First-principles data

1. CH3Cl3Sn in #62, +1.2% [001]/[010] shear strain: PBEsol+D3(BJ) effective mass of electrons 0.79 m_e
2. ordered CdSe0.75Te0.25 in #8: vdW-DF-cx effective mass of electrons 0.06 m_e
3. Pb2ZnF6 in #139: HSE calculated density 7.741 g/cm³, mean nearest-neighbor separation 2.225 Å, a-axis lattice constant 3.990 Å
4. Pb4H6Cl10Si4 in #2, [100] axis strained uniaxially by -1.2%: B3PW91 theoretical minimum vertical band gap 3.381 eV
5. rhombohedral lanthanum gallium oxide in #167, under an applied pressure of 1.5 GPa: HSE relative volume change -0.802 %
6. Gd3Fe3AlGa2 in #38: PET-OMat-S (machine-learned potential) isotropic shear modulus μ (Hill approximation) 28.36 GPa, VRH-averaged elastic modulus E 75.51 GPa, ν_VRH 0.331, longitudinal wave speed cL in a polycrystal 3.795 km/s, isotropic aggregate VS 1.906 km/s, Debye temperature derived from elastic moduli 238.3 K
7. FeCo3Pd in #44: GGA-PBEsol V/N 11.5 Å³ per atom
8. chalcopyrite CuBSe2 in #122: GGA-PBEsol V/N 16.6 Å³ per atom